DFT results

rutile (TiO₂), (Al_{Ti}–F_{O}) defect complex, charge +1, spin 1/2, about C1 symmetry, nucleus: O with 1 Al at 1.94 Å and 2 Ti at 2.16 to 2.17 Å, with the most spin
functional: HSE06
¹⁷O isotropic hyperfine coupling constant: -53.0 MHz
¹⁷O anisotropic hfi parameter (A∥ − a)/2: -131 MHz
e²qQ/h for ¹⁷O: -14.2 MHz
quadrupolar asymmetry parameter ηQ: 0.12
net unpaired spin inside the atomic Voronoi polyhedron: 0.884 electrons
s-orbital spin population in the atom's PAW sphere: 0.013 electrons

MgO (Fm3̄m), (Li_{Mg}–Na_{Mg}) defect complex, charge -1, spin 1/2, about Cs symmetry, nucleus: O with 5 Mg at 2.07 to 2.10 Å and 1 Li at 2.14 Å, 3.07 Å from the atom with the most spin, mean of 2 alike
functional: HSE06
remark: HSE06, which gave the structure, may spread the hole too far
¹⁷O isotropic hyperfine coupling constant: -1.64 MHz
¹⁷O anisotropic hfi parameter (A∥ − a)/2: -3.72 MHz
e²qQ/h for ¹⁷O: -0.63 MHz
quadrupolar asymmetry parameter ηQ: 0.42
net unpaired spin inside the atomic Voronoi polyhedron: 0.020 electrons
integrated p spin density inside the atomic PAW sphere: 0.018 electrons

baddeleyite-type HfO₂, (Ba_{Hf}–Fᵢ) defect complex, charge 0, spin 1/2, about C1 symmetry, nucleus: O with 3 Hf at 2.05 to 2.16 Å and 1 O at 2.33 Å, 2.33 Å from the atom with the most spin
functional: r2SCAN on HSE06 geometries
remark: a lower, rearranged state exists; in a test radical the isotropic part was over 25% off the all-electron value
¹⁷O isotropic hyperfine coupling constant: -40.4 MHz
¹⁷O anisotropic hfi parameter (A∥ − a)/2: -32.9 MHz

quartz (SiO₂) (P3₂21), (C_{O}–Naᵢ) defect complex, charge 0, spin 1/2, about C1 symmetry, nucleus: O with 2 Si at 1.61 to 1.62 Å, 2.79 Å from the atom with the most spin
functional: PBEsol on HSE06 geometries
¹⁷O isotropic hyperfine coupling constant: -2.39 MHz
¹⁷O anisotropic hfi parameter (A∥ − a)/2: -5.89 MHz
e²qQ/h for ¹⁷O: -4.93 MHz
net unpaired spin inside the atomic Voronoi polyhedron: 0.035 electrons